First-principles data

* Mn6N (P-31m), -1.6% equibiaxial strain in (0001): GGA-PBEsol volume 9.5 Å3/atom
* SnCuZr (P63/mmc): GGA-PBEsol volume 18.1 Å3/atom
* LaTeCl (Pmmn): HSE06+D3(BJ) volume 35.3 Å3/atom
* δ-Sb2Te: rVV10 volume 33.7 Å3/atom
* In5P4Sb (Imm2): r2SCAN+D4 volume 27.1 Å3/atom
* Na2BaSrBi2 (P-4m2): GGA-PBEsol volume 39.8 Å3/atom
* ZnCuY4 (P4/mmm): r²SCAN volume 25.9 Å3/atom
* CuPdCa2P2 (P-6m2): r²SCAN volume 19.2 Å3/atom